Calculated properties

potassium hydride [Fm-3m], (110) surface plane, 4.0 Å film by HSE06 => electron affinity 0.84 eV
Zn2SSe [P3m1], (11-20) surface plane, 4.0 Å film by HSE06+D3(BJ)-ATM => electron affinity 2.90 eV
indium(II) telluride [R3m], freestanding sheet, 1 layer by r2SCAN => electron affinity 3.76 eV
In2GaNAs2 [Imm2], (100) surface plane, 5.9 Å film by PBE => electron affinity 4.20 eV
In2SeS [P3m1], freestanding sheet, 1 layer by PBE+D3(BJ) (remark: doubtful) => electron affinity 4.56 eV
monoclinic HfO2 [P21/c], (010) surface, 7.7 Å film by optB88-vdW => electron affinity 1.74 eV [experimental value: HfO2 (phase not stated): electron affinity = 2.5 eV]
zinc tantalate [C2], (001) surface plane, 5.8 Å film by PBE => electron affinity 2.11 eV
WSSe [R3m], freestanding sheet, 2 layers by PBE+D3(BJ) (remark: doubtful) => electron affinity 3.27 eV
hafnium disulphide, freestanding sheet by PBE => electron affinity 5.83 eV
HfPtS4 [C2/m], freestanding sheet, 2 layers by PBE+D3(BJ) => electron affinity 5.24 eV
Sn2GeSeTe2 [P3m1], (11-20) surface plane, 4.3 Å film by HSE06@PBE => electron affinity 3.67 eV
ScInN2 [P4/mmm], (110) surface, 4.6 Å film by PBEsol => electron affinity 3.83 eV
rock-salt thallous bromide [Fm-3m], (110) surface plane, 18.6 Å film by HSE06@PBE => electron affinity 2.83 eV
α-quartz silicon dioxide [P3221], (0001) surface plane, 9.1 Å film by RPBE => electron affinity 4.40 eV [experimental value: SiO2 (amorphous): electron affinity = 0.9 eV (300 K, approximate)]
huebnerite manganese(II) tungstate, (001) surface plane, 5.0 Å film by r2SCAN => electron affinity 3.71 eV
InGaAlAs3 [P3m1], (11-20) surface plane, 6.2 Å film by PBE => electron affinity 4.67 eV
MgZn3O4 [P3m1], (11-20) surface, 4.9 Å film by PBE => electron affinity 3.94 eV
SnPt2Se6 [C2/m], freestanding sheet, 2 layers by LDA => electron affinity 4.95 eV
tin(IV) sulfide, Se-on-S substitution (Se_S) in a sheet, 1 in 24 by HSE06+D3(BJ) => electron affinity 5.03 eV
Sn3GeSSe7 [Pm], freestanding sheet, 1 layer by LDA => electron affinity 5.67 eV
LiC [Immm], (100) surface, 7.3 Å film by HSE06@PBE => electron affinity 2.05 eV
In3AlP4 [Cm], (010) surface plane, 6.2 Å film by r2SCAN+rVV10 => electron affinity 4.66 eV
Al3Ga5Te2Se2S4, sheet by RPBE (remark: doubtful) => electron affinity 3.45 eV
MgCd2Cl6 [P-31m], freestanding sheet, 1 layer by PBE+D3(BJ) => electron affinity 3.83 eV
InGaSe2 [R3m], sheet, 2 layers by r2SCAN (remark: doubtful) => electron affinity 4.65 eV
indium(III) antimonide, (110) surface slab, about 9 Å thick, with P for the outermost Sb by HSE06@PBE => electron affinity 4.34 eV
TlSe-type thallium indium selenide, (101) surface plane, 10.4 Å film by HSE06@PBE => electron affinity 3.29 eV
GeSiO4 [Cmmm], (100) surface, 6.1 Å film by LDA => electron affinity 5.45 eV
BiSbTe3 [Cm], sheet, 2 layers by PBE+D3(BJ) => electron affinity 4.34 eV
Al4GeO8 [C2/m], (001) surface plane, 7.6 Å film by vdW-DF-cx => electron affinity 4.99 eV
SrCd2P2, (0001) film, about 15 Å thick (on the ordered crystal's own axes), with Zn for the outermost Cd by PBEsol => electron affinity 4.58 eV
zinc(II) sulfide, (10-10) surface slab, about 13 Å thick by PBEsol => electron affinity 4.00 eV